NaIn₂MoF₈ (space group C2/m, #12) by HSE06 → calculated band gap 3.37 eV
CsSmMgTe₃ (space group Cmcm, #63) by r2SCAN+rVV10 shifted to the HSE06 gap → refractive index at long wavelengths 2.42, electronic permittivity 5.87, refractive index at 589 nm 2.69, birefringence at long wavelengths 0.137, birefringence at 589 nm 0.289, onset of direct absorption at 1 per μm 2.43 eV
Y2GeNbN5 (space group Cmc21) by r2SCAN shifted to the HSE06 gap → calculated onset above band gap 0.53 eV, onset of direct absorption at 10 per μm 2.43 eV, direct absorption at 589 nm 6.6 per μm, efficiency of an ideal solar cell 0.5 μm thick by direct absorption 20.1 %
Fe₄Pd₅Au (space group P4/mmm, #123) by r2SCAN → bulk modulus 174 GPa
Ba₂AgAu₄Zn₃ (space group P4̄m2, #115) by r2SCAN → shear modulus 15.9 GPa, Young's modulus 44.0 GPa, Poisson ratio 0.39, density 9.80 g/cm³, hydrostatic bulk modulus 65.4 GPa, universal anisotropy index 1.1
MgRh2PdC (space group P4/mmm) by r2SCAN → absorption of a small sphere in water (400 to 700 nm) 18 μm²/μm³, absorption of a small sphere in water (700 to 1350 nm) 3.7 μm²/μm³
xenotime TmPO₄ by r2SCAN → nearest neighbours (P–O) 1.54 Å, nearest neighbours (Tm–O) 2.26 Å
K₃AgPu₂S₆ (space group C2/m, #12) by HSE06 → calculated least direct gap 1.36 eV
RbNaLiSb (space group R3m, #160) by r2SCAN+rVV10 shifted to the HSE06 gap → calculated onset above band gap 0.09 eV, onset of direct absorption at 10 per μm 2.19 eV, direct absorption at 589 nm 8.9 per μm, efficiency of an ideal solar cell 0.5 μm thick by direct absorption 19.9 %
SrCa₂SbO₆ (space group P1, #1) by r2SCAN → elastic constant (C44) 49.4 GPa, elastic constant (C55) 51.7 GPa, elastic constant (C66) 48.1 GPa, elastic constant (C14) -4.4 GPa, elastic constant (C15) 17.9 GPa, elastic constant (C16) 1.1 GPa
AgAuO₂ (space group Pmna, #53) by r2SCAN → volume 14.7 Å³/atom
HfNiIrAl (space group F4̄3m, #216) by r2SCAN → interband ε2 (3 eV) 13, interband ε2 (5 eV) 14